aqueous [Y(H2PO4)(H2O)7]²⁺, square antiprismatic, singlet, ligand bound by 1 phosphoryl O, protonated at phosphoryl O ×2; ligand, in any protonation state: phosphate
functional: ωB97M-V/SMD//B3LYP-D4 with no outer waters
intrinsic atomic orbital (IAO) charge of the Y atom: 1.47 e
total IAO charge on coordinated H2PO4: -0.61 e
average intrinsic atomic orbital (IAO) charge per coordinated water molecule: 0.16 e
maximum hydrogen IAO charge: 0.439 e